DFT results

crystal  case  theory  remark  result
amorphous Si$_{2}$N$_{2}$O network  reaction Si-O + NH3 → Si-NH2 + H-O of one molecule with one Si-O bond, attack on Si bonded to 1 O and 3 N, cleaving one typical 1.64 Å bond to O that bridges 2 Si at 114°  transition-state theory on r2SCAN+rVV10  not checked against measurements; a learned potential made the glass; other bonds change too; may be several orders of magnitude too high; includes the molecule's move from another atom, where it may react more easily; the attacked bond doesn't fully break; no tunnelling or back reaction  log10 of the rate constant in s⁻¹ (once the molecule is beside the bond, 25 °C) -26.4
(100) surface of AgCl  reaction Ag* + Cl* + HNMe2(g) → Ag vacancy + Ag(NMe2)(g) + HCl(g) at a top Ag atom (originally bonded to 4 Cl), 1.81 nm² surface cell  ωB97M-V//r2SCAN+rVV10  r2SCAN+rVV10 missed its lab check on which materials etch; the whole slab distorted, so it may not be the real surface  overall reaction energy per atom removed 5.04 eV
*CH$_{3}$C(N)CH$_{2}$O + *O → *CH$_{3}$C(N)CHO + *OH on Cu(111)  -  r2SCAN+rVV10//rev-vdW-DF2  not checked against measurements  reaction energy (each species adsorbed separately) -0.31 eV
surface reaction CH$_{3}$CH(ads) → CH$_{3}$(ads) + CH(ads) on HfSi(210)  -  non-spin-polarized r2SCAN+rVV10//rev-vdW-DF2 in VASP  the same calculation in rev-vdW-DF2 missed its lab check; these minima needn't be the lowest  forward barrier from the local minimum just before the transition state 1.651 eV; reverse barrier from the local minimum just after the transition state 0.542 eV
*SiHF$_{3}$ → *SiF$_{3}$ + *H on CoSi$_{2}$(111) (Si-terminated)  -  RPBE//rev-vdW-DF2  not checked against measurements  reaction energy (each species adsorbed separately) -0.68 eV
fluorinated α-Al2O3(0001), with 15.3 F per nm²  reaction Al(OH)3* → Al vacancy + Al(OH)3(g) at a top Al atom (originally bonded to 3 O and 3 F), 1.37 nm² cell  r2SCAN+rVV10  not checked against measurements  desorption energy of the etch product 5.35 eV
tetragonal polymorph of ZrO$_{2}$ (P42/nmc) with 3.12% of its cation sites taken by Sr and 6.25% by Ta  unstressed, disorder represented by a single Zr$_{29}$Ta$_{2}$SrO$_{64}$ quasirandom cell  DFT (PBEsol)  the same calculation in r2SCAN+rVV10 missed its lab check  mean static permittivity (at fixed strain) 51.3; lowest principal static permittivity (at fixed strain) 22.6; middle principal static permittivity (at fixed strain) 57.2; highest principal static permittivity (at fixed strain) 74.1
gas-phase EI fragmentation PCl$_{2}$ + e⁻ → [PCl]⁺ + Cl + 2e⁻  -  r2SCAN-D4//ωB97X-D3(BJ)  not checked against measurements  thermochemical threshold energy at 0 K 12.69 eV